DFT results

Formula  Symmetry  Case  Functional  Distance between the Si-C neighbours that the load stretches most (at 27.5% tensile strain) [Å]  Distance between the Si-C neighbours that the load stretches most (at 30% tensile strain) [Å]  Distance between the Si-C neighbours that the load stretches most (at 32.5% tensile strain) [Å]  Distance between the Si-C neighbours that the load stretches most (at 35% tensile strain) [Å]
silicon carbide (SiC)  P6_3mc  WZ, [2-1-10] tension, other σij = 0  DFT (r2SCAN)  2.175  2.202  2.228  2.253